Calculated properties

[DFT (r2SCAN)] triclinic Tl5BiO4 (P-1), spin polarization neglected: computed minimum vertical gap between the valence and conduction bands = 1.44 eV